With r2SCAN+U, we obtain for Rb2CoF4 (space group I4/mmm) a net magnetization of 0.00 μ_B/atom.

With r²SCAN, we obtain for CeEuF6 (space group Fm-3m) a net magnetization of 0.88 μ_B/atom.

Calculations on TiRhIn5 (space group P4/mmm) with r²SCAN yield a net magnetization of 0.00 μ_B/atom.

With r²SCAN, we obtain for CsRbPd2O4 (space group Amm2) a net magnetization of 0.25 μ_B/atom.